Computed values

Formula & System & Method & Remark & Result \\
\hline
InGaZnO4 (space group R3m) with 4% Ti substitution on the Ga sublattice (4.9×10²⁰ cm⁻³) & host crystal with unmixed Ga and Zn layers at its undoped r2SCAN lattice constants, regularly spaced neutral dopants, without spin-orbit effects & LAK on r²SCAN geometries & the same calculation in HSE06 missed its lab check & computed doped-minus-undoped band gap difference using the host-like band edges 0.047 eV \\
SiGe (F-43m) with 6.25% of the Si atoms replaced by In (1.5×10²¹ cm⁻³) & ordered alloy, neutral dopants in a periodic supercell, undoped r2SCAN lattice parameters, without SOC & TASK on r²SCAN geometries & the same calculation in HSE06 missed its lab check & computed doped-minus-undoped band gap difference using the host-like band edges -0.180 eV \\
In2O3 (Ia-3) with Ti on 3.12% of the In sites (9.5×10²⁰ cm⁻³) & periodic array of neutral dopants, site beside 6 O, at the undoped r2SCAN lattice, site symmetry 2, no spin-orbit coupling & HSE06 on r²SCAN geometries & this method missed its lab check; another form is close in energy, and other methods may prefer it & computed doped-minus-undoped band gap difference using the host-like band edges -0.015 eV \\
Nb-substituted 2H-MoSe2 (P63/mmc, 12.5% of the Mo sublattice, 2.0×10²¹ dopants/cm³) & layered bulk, periodic dopants (q = 0), undoped r2SCAN+rVV10 cell, w/o SOC & TASK on r²SCAN+rVV10 geometries & the same calculation in HSE06 missed its lab check & computed doped-minus-undoped band gap difference using the host-like band edges -0.106 eV \\
bulk GaAs (F-43m) in which 3.12% of the arsenic sites are occupied by silicon (impurity density 6.9×10²⁰ cm⁻³) & neutral dopants in a periodic supercell, undoped r2SCAN lattice parameters, without SOC & HSE06 on r²SCAN geometries & this method missed its lab check & computed doped-minus-undoped band gap difference using the host-like band edges -0.035 eV \\
bulk SiGe (F-43m) in which 1.56% of the germanium sites are occupied by gallium (impurity density 3.7×10²⁰ cm⁻³) & ordered alloy, neutral dopants in a periodic supercell, undoped r2SCAN lattice parameters, without SOC & TASK on r²SCAN geometries & the same calculation in HSE06 missed its lab check & computed doped-minus-undoped band gap difference using the host-like band edges -0.040 eV \\
In2O3 (Ia-3) with Al on 3.12% of the In sites (9.5×10²⁰ cm⁻³) & periodic array of neutral dopants, site beside 6 O, at the undoped r2SCAN lattice, site symmetry -3, no spin-orbit coupling & TASK on r²SCAN geometries & the same calculation in HSE06 missed its lab check; another form is close in energy, and other methods may prefer it & computed doped-minus-undoped band gap difference using the host-like band edges -0.005 eV \\
1.0×10²¹ cm⁻³ P-doped SiC (polytype 4H, P63mc, Si-site dopant fraction 2.08%) & periodic supercell, dopant charge state q = 0, k site next to 4 C, undoped r2SCAN cell parameters, site point group 3m, SOC not included & HSE06 on r²SCAN geometries & this method missed its lab check; another form is close in energy, and other methods may prefer it & computed doped-minus-undoped band gap difference using the host-like band edges -0.028 eV \\
3C polytype of SiC (F-43m) with boron substituting for 3.7% of the silicon at a dopant density of 1.8×10²¹ cm⁻³ & neutral dopants in a periodic supercell, undoped r2SCAN lattice parameters, without SOC & TASK on r²SCAN geometries & the same calculation in HSE06 missed its lab check & computed doped-minus-undoped band gap difference using the host-like band edges -0.038 eV \\
bulk InP (F-43m) in which 3.7% of the phosphorus sites are occupied by germanium (impurity density 7.3×10²⁰ cm⁻³) & periodic dopant array, charge state q = 0, cell fixed to the undoped r2SCAN+rVV10 lattice, no SOC & TASK on r²SCAN geometries & the same calculation in HSE06 missed its lab check & computed doped-minus-undoped band gap difference using the host-like band edges -0.198 eV \\
Nb-substituted 2H-WS2 (P63/mmc, 12.5% of the W sublattice, 2.3×10²¹ dopants/cm³) & layered bulk, periodic dopants (q = 0), undoped r2SCAN+rVV10 cell, w/o SOC & TASK on r²SCAN+rVV10 geometries & the same calculation in HSE06 missed its lab check & computed doped-minus-undoped band gap difference using the host-like band edges -0.151 eV \\
GaAs (F-43m) with Sn on 1.56% of the Ga sites (3.4×10²⁰ cm⁻³) & periodic array of neutral dopants, at the undoped r2SCAN lattice, no spin-orbit coupling & TASK on r²SCAN geometries & the same calculation in HSE06 missed its lab check & computed doped-minus-undoped band gap difference using the host-like band edges -0.049 eV \\
bulk GaAs (F-43m) in which 3.12% of the gallium sites are occupied by germanium (impurity density 6.9×10²⁰ cm⁻³) & neutral dopants in a periodic supercell, undoped r2SCAN lattice parameters, without SOC & HSE06 on r²SCAN geometries & this method missed its lab check & computed doped-minus-undoped band gap difference using the host-like band edges -0.226 eV \\
Ga-site-doped GaN (P63mc, [Be]/([Be]+[Ga]) = 2.78%, N_Be = 1.2×10²¹ cm⁻³) & neutral dopants in a periodic supercell, undoped r2SCAN lattice parameters, without SOC & LAK on r²SCAN geometries & the same calculation in HSE06 missed its lab check & computed doped-minus-undoped band gap difference using the host-like band edges 0.006 eV \\
2H-phase WSe2 (P63/mmc) with 1.56% P-for-Se substitution (dopant concentration 5.0×10²⁰ cm⁻³) & layered bulk, periodic dopants (q = 0), undoped r2SCAN+rVV10 cell, w/o SOC & TASK on r²SCAN+rVV10 geometries & the same calculation in HSE06 missed its lab check & computed doped-minus-undoped band gap difference using the host-like band edges -0.071 eV \\
heavily tungsten-doped β-Ga2O3 (C2/m) with dopants occupying 4.17% of the gallium sites (1.6×10²¹ atoms/cm³) & periodic neutral impurity centers of C_1h symmetry, 6 O in the first coordination shell, pristine r2SCAN lattice vectors, non-SOC calculation & HSE06 on r²SCAN geometries & this method missed its lab check; other states lie between the host-like edges & computed doped-minus-undoped band gap difference using the host-like band edges 0.150 eV \\
heavily thallium-doped β-Ga2O3 (C2/m) with dopants occupying 4.17% of the gallium sites (1.6×10²¹ atoms/cm³) & periodic neutral impurity centers of C_1h symmetry, 6 O in the first coordination shell, pristine r2SCAN lattice vectors, non-SOC calculation & LAK on r²SCAN geometries & the same calculation in HSE06 missed its lab check & computed doped-minus-undoped band gap difference using the host-like band edges -0.166 eV \\
As-doped Si3Ge (P-4m2, 1.56% of Ge sites substituted, 1.9×10²⁰ cm⁻³) & ordered alloy, neutral dopants in a periodic supercell, undoped r2SCAN lattice parameters, without SOC & DFT (r2SCAN) & the same calculation in HSE06 missed its lab check & computed doped-minus-undoped band gap difference using the host-like band edges -0.031 eV \\
crystalline silicon (Fd-3m) with 9.2×10²⁰ cm⁻³ of boron impurities occupying 1.85% of the lattice sites & neutral dopants in a periodic supercell, undoped r2SCAN lattice parameters, without SOC & DFT (r2SCAN) & the same calculation in HSE06 missed its lab check & computed doped-minus-undoped band gap difference using the host-like band edges -0.016 eV \\
SiGe (F-43m) with 6.25% of the Ge atoms replaced by C (1.5×10²¹ cm⁻³) & ordered alloy, neutral dopants in a periodic supercell, undoped r2SCAN lattice parameters, without SOC & TASK on r²SCAN geometries & the same calculation in HSE06 missed its lab check; other states lie between the host-like edges & computed doped-minus-undoped band gap difference using the host-like band edges -0.028 eV \\
heavily cerium-doped β-Ga2O3 (C2/m) with dopants occupying 4.17% of the gallium sites (1.6×10²¹ atoms/cm³) & periodic neutral impurity centers of C_1h symmetry, 6 O in the first coordination shell, pristine r2SCAN lattice vectors, non-SOC calculation & DFT (r2SCAN) & the same calculation in HSE06 missed its lab check; dopant states pin the Fermi level, so the carrier count is an estimate & computed doped-minus-undoped band gap difference using the host-like band edges 0.185 eV \\
4H-SiC (P63mc) at a substitutional P doping level of 7.6×10²⁰/cm³ (1.56% of C lattice sites) & periodic supercell, dopant charge state q = 0, h site next to 4 Si, undoped r2SCAN cell parameters, site point group 3m, SOC not included & TASK on r²SCAN geometries & the same calculation in HSE06 missed its lab check; another form is close in energy, and other methods may prefer it & computed doped-minus-undoped band gap difference using the host-like band edges -0.101 eV \\
R3m InGaZnO4 with 25% of the Ga atoms replaced by Ta (3.1×10²¹ cm⁻³) & host crystal with unmixed Ga and Zn layers at its undoped r2SCAN lattice constants, regularly spaced neutral dopants, without spin-orbit effects & TASK on r²SCAN geometries & the same calculation in HSE06 missed its lab check & computed doped-minus-undoped band gap difference using the host-like band edges 0.102 eV \\
2H-MoSe2 (P63/mmc) with P on 6.25% of the Se sites (2.0×10²¹ cm⁻³) & bulk layered crystal, periodic array of neutral dopants, at the undoped r2SCAN+rVV10 lattice, no spin-orbit coupling & LAK on r²SCAN+rVV10 geometries & the same calculation in HSE06 missed its lab check & computed doped-minus-undoped band gap difference using the host-like band edges -0.317 eV \\
Al-doped Ge (Fd-3m, 3.12 at.% substitutional Al, 1.4×10²¹ cm⁻³) & neutral dopants in a periodic supercell, undoped r2SCAN lattice parameters, without SOC, CBM taken at L & HSE06 on r²SCAN geometries & this method missed its lab check; the band edge that is followed isn't the host's outermost in this method & computed doped-minus-undoped band gap difference using the host-like band edges -0.018 eV \\
Si3Ge (P-4m2) with In on 4.17% of the Si sites (1.5×10²¹ cm⁻³) & ordered alloy, periodic array of neutral dopants, site beside 2 Si and 2 Ge, at the undoped r2SCAN lattice, site symmetry mm2, no spin-orbit coupling & TASK on r²SCAN geometries & the same calculation in HSE06 missed its lab check; another form is close in energy, and other methods may prefer it & computed doped-minus-undoped band gap difference using the host-like band edges -0.211 eV \\
crystalline germanium (Fd-3m) with 3.4×10²⁰ cm⁻³ of carbon impurities occupying 0.781% of the lattice sites & neutral dopants in a periodic supercell, undoped r2SCAN lattice parameters, without SOC, CBM taken at L & DFT (r2SCAN) & the same calculation in HSE06 missed its lab check; other states lie between the host-like edges; the band edge that is followed isn't the host's outermost in this method & computed doped-minus-undoped band gap difference using the host-like band edges -0.048 eV \\
InP (F-43m) with 6.25% of the In atoms replaced by Be (1.2×10²¹ cm⁻³) & periodic dopant array, charge state q = 0, cell fixed to the undoped r2SCAN+rVV10 lattice, no SOC & LAK on r²SCAN geometries & the same calculation in HSE06 missed its lab check & computed doped-minus-undoped band gap difference using the host-like band edges -0.005 eV \\
1.0×10²¹ cm⁻³ Sn-doped SiC (polytype 4H, P63mc, Si-site dopant fraction 2.08%) & periodic supercell, dopant charge state q = 0, h site next to 4 C, undoped r2SCAN cell parameters, site point group 3m, SOC not included & DFT (r2SCAN) & the same calculation in HSE06 missed its lab check; another form is close in energy, and other methods may prefer it & computed doped-minus-undoped band gap difference using the host-like band edges 0.011 eV \\
crystalline germanium (Fd-3m) with 3.4×10²⁰ cm⁻³ of thallium impurities occupying 0.781% of the lattice sites & neutral dopants in a periodic supercell, undoped r2SCAN lattice parameters, without SOC, CBM taken at L & DFT (r2SCAN) & the same calculation in HSE06 missed its lab check; the band edge that is followed isn't the host's outermost in this method & computed doped-minus-undoped band gap difference using the host-like band edges -0.079 eV \\
bulk SiGe (F-43m) in which 1.56% of the germanium sites are occupied by phosphorus (impurity density 3.7×10²⁰ cm⁻³) & ordered alloy, neutral dopants in a periodic supercell, undoped r2SCAN lattice parameters, without SOC & HSE06 on r²SCAN geometries & this method missed its lab check & computed doped-minus-undoped band gap difference using the host-like band edges -0.026 eV \\
nitrogen-doped diamond (Fd-3m, 0.781% of C sites substituted, 1.4×10²¹ cm⁻³) & neutral dopants in a periodic supercell, lattice constants fixed at the undoped r2SCAN values, 3m site symmetry, without SOC & HSE06 on r²SCAN geometries & not checked against measurements; other states lie between the host-like edges & computed doped-minus-undoped band gap difference using the host-like band edges -0.056 eV; computed lowest unoccupied minus highest occupied band energy in the doped supercell over the k-point set 2.091 eV \\